Calculated properties

r2SCAN+rVV10 gives C10H6Cl2N2O2 (P21/c) a mean electron effective mass of 1.60 m_e. r2SCAN meta-GGA gives Nb$_{6}$NaO$_{15}$F (Amm2, #38) a mean electron effective mass of 1.00 m_e.